DFT results

When cadmium zinc sulfide (Cd₃ZnS₄) (P-43m) is calculated with NEVPT2, the Co²⁺ ⁴A_2 → ⁴T_1(F) transition energy is 0.722 eV and the d–d excitation energy to the ⁴T_1(P) state of Co(II) is 2.27 eV.

We ran NEVPT2 on CdBeGe₂As₄ (I-4) and found that its Co²⁺ ⁴A_2 → ⁴T_1(F) transition energy is 1.06 eV and its d–d excitation energy to the ⁴T_1(P) state of Co(II) is 2.46 eV.